Relaxed structures from a DFT study of these cases:
- a 2-atom Co cluster on β-Si3N4(0001) with 6.0 Si-H and 6.0 NH per nm²
- a single Co adatom on β-Si3N4(0001) with 6.0 Si-H and 6.0 NH per nm²
- a 3-atom Co cluster on β-Si3N4(0001) with 6.0 Si-H and 6.0 NH per nm²

They can include metastable forms and reference structures, such as a clean host or a free molecule. Learned potentials proposed many of the starting structures, and made any amorphous part.

A slab (Co2H36N60Si45, net moment 2 μB), relaxed in rev-vdW-DF2 with the first 60 atoms held:
143
Lattice="13.1581 0 0 -6.5791 11.3953 0 0 0 26.7" pbc="T T F"
H 10.907 0.976 2
H 6.859 1.36 2
H 1.971 1.461 2
H 4.328 4.775 2
H 0.28 5.159 2
H 8.55 5.26 2
H -2.251 8.573 2
H 6.859 8.957 2
H 1.971 9.058 2
H 4.547 1.866 2.36
H -0.658 2.726 2.36
H 9.269 3.005 2.36
H -2.032 5.664 2.36
H 5.922 6.525 2.36
H 2.69 6.803 2.36
H 4.547 9.463 2.36
H -0.657 10.323 2.36
H -3.889 10.601 2.36
N 8.772 0 3.197
Si 10.487 0.212 3.197
Si 7.731 1.379 3.197
Si 1.52 2.207 3.197
N -0.204 2.392 3.197
N 4.609 2.426 3.197
N 8.752 2.779 3.197
N 2.193 3.798 3.197
Si 3.908 4.011 3.197
Si 1.152 5.177 3.197
Si 8.099 6.006 3.197
N -1.97 6.225 3.197
N 6.376 6.19 3.197
N 2.173 6.577 3.197
N -4.386 7.597 3.197
Si -2.672 7.809 3.197
Si 7.731 8.975 3.197
Si 1.52 9.804 3.197
N -0.204 9.989 3.197
N 4.609 10.023 3.197
N -4.406 10.375 3.197
N 4.386 0 4.649
N 10.985 1.02 4.649
N 1.97 1.372 4.649
N 6.782 1.406 4.649
Si 5.059 1.591 4.649
Si -1.152 2.42 4.649
Si 9.251 3.586 4.649
N -2.193 3.798 4.649
N 4.406 4.818 4.649
N 0.203 5.205 4.649
N 8.549 5.171 4.649
Si -1.52 5.39 4.649
Si 5.427 6.218 4.649
Si 2.672 7.384 4.649
N 4.386 7.597 4.649
N -2.173 8.617 4.649
N 1.97 8.969 4.649
N 6.782 9.003 4.649
Si 5.059 9.188 4.649
Si -1.152 10.017 4.649
Si -3.908 11.183 4.649
Si 10.497 0.195 6.114
Si 7.736 1.378 6.107
Si 1.51 2.215 6.105
N -0.221 2.383 6.119
N 4.627 2.432 6.112
N 8.754 2.787 6.112
N 2.194 3.808 6.131
Si 3.915 4.019 6.112
Si 1.156 5.193 6.109
Si 8.101 6.002 6.113
N -1.97 6.197 6.11
N 6.367 6.19 6.111
N 2.199 6.587 6.123
N -4.383 7.596 6.127
Si -2.663 7.795 6.113
Si 7.738 8.982 6.113
Si 1.501 9.807 6.11
N -0.222 10.024 6.101
N 4.622 9.996 6.126
N -4.409 10.399 6.114
N 2.198 11.39 6.132
N -2.157 8.6 7.542
Si -1.216 10.024 7.535
N 10.961 0.98 7.585
N 1.974 1.417 7.562
N 6.795 1.369 7.564
Si 5.076 1.605 7.577
Si -1.16 2.372 7.598
Si 9.243 3.586 7.588
N 4.4 4.835 7.573
N 0.217 5.224 7.569
N 8.58 5.186 7.56
Si -1.526 5.366 7.579
Si 5.47 6.215 7.603
Si 2.673 7.424 7.583
N 1.909 8.964 7.566
N 6.821 8.994 7.58
Si 5.102 9.192 7.609
Si -3.943 11.214 7.587
N 4.356 0.031 7.655
N 10.97 3.762 7.671
N 4.398 7.592 7.718
N -0.144 2.389 8.998
N 4.612 2.481 8.995
N 8.73 2.694 8.983
Si 3.931 4.051 9.048
Si 1.106 5.15 9.049
N -2.05 6.196 8.969
N 6.519 6.221 8.978
N 4.601 10.05 9.015
N -0.285 10.109 9.012
N -4.45 10.389 9.008
Si 10.439 0.203 9.069
Si 7.709 1.316 9.051
Si 1.566 2.212 9.053
Si 8.257 6.042 9.056
N 2.155 6.608 9.1
Si 7.761 8.949 9.066
Si 1.451 9.672 9.129
N 2.212 3.833 9.201
Si -2.481 7.878 9.152
N 2.145 11.301 9.248
N -4.259 7.652 9.25
H -0.509 10.977 9.514
H 3.02 6.403 9.626
H 4.529 1.904 9.832
H 9.221 2.964 9.837
H 6.073 6.6 9.816
H 4.496 9.455 9.839
H -3.82 10.534 9.8
H -0.637 2.621 9.862
H -1.838 5.728 9.851
H 10.905 1.02 10.223
H 2.028 1.425 10.225
H 6.757 1.354 10.201
H 4.401 4.873 10.204
H 0.199 5.214 10.228
H 8.641 5.188 10.211
H 6.812 8.948 10.214
Co 1.2 7.863 10.336
Co -0.808 8.727 10.37
H -1.696 7.861 11.235
H 0.529 8.7 11.498

A slab (Co3H36N60Si45, net moment 3 μB), relaxed in r2SCAN+rVV10 with the first 60 atoms held:
144
Lattice="13.1581 0 0 -6.5791 11.3953 0 0 0 26.7" pbc="T T F"
H 10.907 0.976 2
H 6.859 1.36 2
H 1.971 1.461 2
H 4.328 4.775 2
H 0.28 5.159 2
H 8.55 5.26 2
H -2.251 8.573 2
H 6.859 8.957 2
H 1.971 9.058 2
H 4.547 1.866 2.36
H -0.658 2.726 2.36
H 9.269 3.005 2.36
H -2.032 5.664 2.36
H 5.922 6.525 2.36
H 2.69 6.803 2.36
H 4.547 9.463 2.36
H -0.657 10.323 2.36
H -3.889 10.601 2.36
N 8.772 0 3.197
Si 10.487 0.212 3.197
Si 7.731 1.379 3.197
Si 1.52 2.207 3.197
N -0.204 2.392 3.197
N 4.609 2.426 3.197
N 8.752 2.779 3.197
N 2.193 3.798 3.197
Si 3.908 4.011 3.197
Si 1.152 5.177 3.197
Si 8.099 6.006 3.197
N -1.97 6.225 3.197
N 6.376 6.19 3.197
N 2.173 6.577 3.197
N -4.386 7.597 3.197
Si -2.672 7.809 3.197
Si 7.731 8.975 3.197
Si 1.52 9.804 3.197
N -0.204 9.989 3.197
N 4.609 10.023 3.197
N -4.406 10.375 3.197
N 4.386 0 4.649
N 10.985 1.02 4.649
N 1.97 1.372 4.649
N 6.782 1.406 4.649
Si 5.059 1.591 4.649
Si -1.152 2.42 4.649
Si 9.251 3.586 4.649
N -2.193 3.798 4.649
N 4.406 4.818 4.649
N 0.203 5.205 4.649
N 8.549 5.171 4.649
Si -1.52 5.39 4.649
Si 5.427 6.218 4.649
Si 2.672 7.384 4.649
N 4.386 7.597 4.649
N -2.173 8.617 4.649
N 1.97 8.969 4.649
N 6.782 9.003 4.649
Si 5.059 9.188 4.649
Si -1.152 10.017 4.649
Si -3.908 11.183 4.649
Si 10.488 0.193 6.096
Si 7.733 1.377 6.095
Si 1.502 2.217 6.096
N -0.228 2.381 6.11
N 4.622 2.427 6.102
N 8.745 2.79 6.102
N 2.191 3.802 6.113
Si 3.905 4.01 6.096
Si 1.17 5.196 6.094
Si 8.099 6.009 6.096
N -1.982 6.189 6.103
N 6.37 6.178 6.102
N 2.21 6.584 6.103
N -4.382 7.597 6.113
Si -2.664 7.785 6.094
Si 7.748 8.986 6.096
Si 1.494 9.811 6.094
N -0.228 10.017 6.103
N 4.63 10.008 6.11
N -4.404 10.402 6.11
N 2.191 11.392 6.113
N 6.782 1.368 7.543
N 4.372 4.838 7.543
N 0.223 5.25 7.521
N 8.583 5.19 7.543
Si -1.488 5.345 7.546
Si 2.694 7.435 7.546
N -2.145 8.578 7.521
N 1.922 8.964 7.521
Si -1.207 10.011 7.546
N 10.946 0.99 7.552
N 1.962 1.421 7.552
Si 5.064 1.605 7.565
Si -1.173 2.37 7.578
Si 9.237 3.583 7.565
Si 5.436 6.208 7.565
N 6.828 8.984 7.551
Si 5.114 9.195 7.577
Si -3.941 11.227 7.577
N 4.363 0.02 7.664
N 10.959 3.769 7.664
N 4.415 7.607 7.664
N 4.556 2.502 8.947
N 8.713 2.695 8.947
N 6.468 6.198 8.947
Si 10.435 0.203 9.021
Si 7.711 1.304 9.008
Si 1.536 2.258 9.021
N -0.171 2.369 8.968
Si 3.852 4.066 9.008
Si 8.174 6.026 9.008
N -1.967 6.153 9.027
N 2.234 6.616 9.027
Si 7.766 8.935 9.021
N -0.267 10.022 9.027
N 4.615 10.064 8.967
N -4.445 10.36 8.967
Si 1.027 5.268 9.094
Si -2.531 7.872 9.094
Si 1.504 9.651 9.094
N 2.135 3.885 9.185
N -4.283 7.604 9.185
N 2.148 11.303 9.184
H -2.606 5.537 9.531
H 3.087 6.371 9.531
H -0.481 10.883 9.532
H 4.468 1.937 9.783
H -0.619 2.773 9.782
H 9.246 2.902 9.783
H 6.022 6.555 9.783
H 4.511 9.481 9.788
H -3.889 10.563 9.789
H 10.884 1.011 10.176
H 6.765 1.335 10.153
H 2.013 1.463 10.175
H 4.353 4.869 10.153
H 8.619 5.191 10.153
H 6.84 8.921 10.176
Co -0.45 6.347 10.364
Co 1.307 7.833 10.364
Co -0.859 8.612 10.364
H 0.784 6.446 11.328
H -1.393 7.497 11.328
H 0.61 8.852 11.328

A slab (Co3H36N60Si45, net moment 3 μB), relaxed in PBEsol with the first 60 atoms held:
144
Lattice="13.1581 0 0 -6.5791 11.3953 0 0 0 26.7" pbc="T T F"
H 10.907 0.976 2
H 6.859 1.36 2
H 1.971 1.461 2
H 4.328 4.775 2
H 0.28 5.159 2
H 8.55 5.26 2
H -2.251 8.573 2
H 6.859 8.957 2
H 1.971 9.058 2
H 4.547 1.866 2.36
H -0.658 2.726 2.36
H 9.269 3.005 2.36
H -2.032 5.664 2.36
H 5.922 6.525 2.36
H 2.69 6.803 2.36
H 4.547 9.463 2.36
H -0.657 10.323 2.36
H -3.889 10.601 2.36
N 8.772 0 3.197
Si 10.487 0.212 3.197
Si 7.731 1.379 3.197
Si 1.52 2.207 3.197
N -0.204 2.392 3.197
N 4.609 2.426 3.197
N 8.752 2.779 3.197
N 2.193 3.798 3.197
Si 3.908 4.011 3.197
Si 1.152 5.177 3.197
Si 8.099 6.006 3.197
N -1.97 6.225 3.197
N 6.376 6.19 3.197
N 2.173 6.577 3.197
N -4.386 7.597 3.197
Si -2.672 7.809 3.197
Si 7.731 8.975 3.197
Si 1.52 9.804 3.197
N -0.204 9.989 3.197
N 4.609 10.023 3.197
N -4.406 10.375 3.197
N 4.386 0 4.649
N 10.985 1.02 4.649
N 1.97 1.372 4.649
N 6.782 1.406 4.649
Si 5.059 1.591 4.649
Si -1.152 2.42 4.649
Si 9.251 3.586 4.649
N -2.193 3.798 4.649
N 4.406 4.818 4.649
N 0.203 5.205 4.649
N 8.549 5.171 4.649
Si -1.52 5.39 4.649
Si 5.427 6.218 4.649
Si 2.672 7.384 4.649
N 4.386 7.597 4.649
N -2.173 8.617 4.649
N 1.97 8.969 4.649
N 6.782 9.003 4.649
Si 5.059 9.188 4.649
Si -1.152 10.017 4.649
Si -3.908 11.183 4.649
Si 10.489 0.197 6.104
Si 7.728 1.374 6.103
Si 1.505 2.213 6.104
N -0.227 2.383 6.116
N 4.62 2.429 6.107
N 8.744 2.787 6.107
N 2.19 3.801 6.124
Si 3.904 4.016 6.103
Si 1.165 5.193 6.102
Si 8.104 6.006 6.103
N -1.987 6.189 6.108
N 6.372 6.179 6.107
N 2.213 6.58 6.108
N -4.383 7.598 6.124
Si -2.665 7.79 6.102
Si 7.743 8.986 6.104
Si 1.499 9.808 6.102
N -0.226 10.022 6.108
N 4.628 10.008 6.116
N -4.402 10.4 6.116
N 2.192 11.392 6.124
N 0.219 5.25 7.533
N -2.143 8.581 7.533
N 1.923 8.96 7.533
N 10.952 0.99 7.565
N 1.96 1.416 7.565
N 6.775 1.368 7.553
Si 5.053 1.611 7.579
Si -1.164 2.372 7.593
Si 9.237 3.57 7.579
N 4.376 4.844 7.553
N 8.586 5.184 7.553
Si -1.495 5.347 7.558
Si 5.448 6.214 7.579
Si 2.696 7.427 7.558
N 6.825 8.989 7.565
Si 5.107 9.202 7.593
Si -1.201 10.016 7.558
Si -3.943 11.217 7.593
N 4.361 0.022 7.684
N 10.958 3.766 7.684
N 4.417 7.607 7.684
Si 10.43 0.211 9.041
Si 7.699 1.292 9.025
Si 1.546 2.257 9.041
N -0.168 2.374 8.994
N 4.543 2.508 8.969
N 8.715 2.681 8.969
Si 3.848 4.082 9.025
Si 8.19 6.022 9.025
N 6.479 6.206 8.97
Si 7.76 8.928 9.041
N 4.608 10.063 8.994
N -4.44 10.354 8.994
Si 1.011 5.275 9.116
N -1.962 6.154 9.052
N 2.23 6.62 9.052
Si -2.517 7.883 9.116
Si 1.505 9.634 9.116
N -0.269 10.017 9.052
N 2.13 3.894 9.22
N -4.272 7.604 9.22
N 2.142 11.293 9.22
H -2.629 5.539 9.549
H 3.096 6.35 9.549
H -0.468 10.902 9.549
H 4.422 1.924 9.8
H -0.614 2.826 9.796
H 9.281 2.868 9.8
H 6.033 6.603 9.8
H 4.449 9.454 9.8
H -3.834 10.522 9.8
H 10.89 1.039 10.195
H 6.724 1.324 10.165
H 2.034 1.445 10.194
H 4.364 4.91 10.165
H 8.65 5.161 10.165
H 6.813 8.912 10.194
Co -0.461 6.354 10.362
Co 1.307 7.819 10.362
Co -0.846 8.618 10.362
H 0.77 6.425 11.32
H -1.401 7.516 11.32
H 0.631 8.851 11.32

A slab (Co3H36N60Si45, net moment 3 μB), relaxed in rev-vdW-DF2 with the first 60 atoms held:
144
Lattice="13.1581 0 0 -6.5791 11.3953 0 0 0 26.7" pbc="T T F"
H 10.907 0.976 2
H 6.859 1.36 2
H 1.971 1.461 2
H 4.328 4.775 2
H 0.28 5.159 2
H 8.55 5.26 2
H -2.251 8.573 2
H 6.859 8.957 2
H 1.971 9.058 2
H 4.547 1.866 2.36
H -0.658 2.726 2.36
H 9.269 3.005 2.36
H -2.032 5.664 2.36
H 5.922 6.525 2.36
H 2.69 6.803 2.36
H 4.547 9.463 2.36
H -0.657 10.323 2.36
H -3.889 10.601 2.36
N 8.772 0 3.197
Si 10.487 0.212 3.197
Si 7.731 1.379 3.197
Si 1.52 2.207 3.197
N -0.204 2.392 3.197
N 4.609 2.426 3.197
N 8.752 2.779 3.197
N 2.193 3.798 3.197
Si 3.908 4.011 3.197
Si 1.152 5.177 3.197
Si 8.099 6.006 3.197
N -1.97 6.225 3.197
N 6.376 6.19 3.197
N 2.173 6.577 3.197
N -4.386 7.597 3.197
Si -2.672 7.809 3.197
Si 7.731 8.975 3.197
Si 1.52 9.804 3.197
N -0.204 9.989 3.197
N 4.609 10.023 3.197
N -4.406 10.375 3.197
N 4.386 0 4.649
N 10.985 1.02 4.649
N 1.97 1.372 4.649
N 6.782 1.406 4.649
Si 5.059 1.591 4.649
Si -1.152 2.42 4.649
Si 9.251 3.586 4.649
N -2.193 3.798 4.649
N 4.406 4.818 4.649
N 0.203 5.205 4.649
N 8.549 5.171 4.649
Si -1.52 5.39 4.649
Si 5.427 6.218 4.649
Si 2.672 7.384 4.649
N 4.386 7.597 4.649
N -2.173 8.617 4.649
N 1.97 8.969 4.649
N 6.782 9.003 4.649
Si 5.059 9.188 4.649
Si -1.152 10.017 4.649
Si -3.908 11.183 4.649
Si 10.491 0.197 6.111
Si 7.727 1.376 6.11
Si 1.504 2.211 6.111
N -0.228 2.382 6.121
N 4.622 2.427 6.113
N 8.745 2.79 6.113
N 2.19 3.801 6.128
Si 3.906 4.015 6.11
Si 1.163 5.196 6.109
Si 8.103 6.005 6.11
N -1.983 6.189 6.114
N 6.37 6.178 6.113
N 2.211 6.583 6.114
N -4.382 7.598 6.128
Si -2.662 7.79 6.109
Si 7.741 8.987 6.111
Si 1.498 9.805 6.109
N -0.228 10.018 6.114
N 4.63 10.007 6.121
N -4.402 10.402 6.121
N 2.192 11.391 6.128
N 0.224 5.255 7.549
N -2.141 8.574 7.549
N 1.917 8.962 7.548
N 10.951 0.987 7.578
N 1.958 1.418 7.578
N 6.782 1.37 7.568
Si 5.059 1.61 7.588
Si -1.165 2.371 7.601
Si 9.234 3.577 7.588
N 4.374 4.837 7.568
N 8.581 5.188 7.568
Si -1.492 5.351 7.569
Si 5.443 6.209 7.588
Si 2.691 7.428 7.569
N 6.828 8.99 7.578
Si 5.108 9.201 7.601
Si -1.2 10.012 7.569
Si -3.944 11.219 7.601
N 4.363 0.02 7.686
N 10.959 3.768 7.686
N 4.415 7.607 7.686
Si 7.701 1.306 9.049
N -0.173 2.373 9.009
N 4.557 2.5 8.987
N 8.715 2.696 8.987
Si 3.859 4.073 9.049
Si 8.177 6.017 9.049
N 6.466 6.199 8.987
N 4.611 10.059 9.009
N -4.438 10.359 9.009
Si 10.438 0.21 9.063
Si 1.542 2.251 9.063
Si 1.02 5.268 9.136
N -1.96 6.15 9.07
N 2.233 6.623 9.07
Si -2.527 7.878 9.136
Si 7.757 8.935 9.063
Si 1.507 9.645 9.136
N -0.273 10.017 9.07
N 2.137 3.885 9.229
N -4.283 7.602 9.229
N 2.146 11.304 9.229
H -2.605 5.528 9.578
H 3.094 6.376 9.578
H -0.49 10.887 9.578
H 4.465 1.922 9.824
H -0.629 2.79 9.823
H 9.261 2.906 9.824
H 6.011 6.567 9.824
H 4.478 9.456 9.823
H -3.85 10.546 9.823
H 10.894 1.028 10.219
H 6.743 1.338 10.196
H 2.022 1.446 10.219
H 4.366 4.886 10.196
H 8.627 5.171 10.196
H 6.82 8.921 10.219
Co -0.447 6.333 10.418
Co 1.318 7.841 10.418
Co -0.871 8.616 10.418
H 0.781 6.405 11.391
H -1.423 7.516 11.391
H 0.641 8.87 11.39
